Computed values

SiH₂ in Pnma, #62; evGW0 from PBE; E_g^dir (evGW₀): 4.87 eV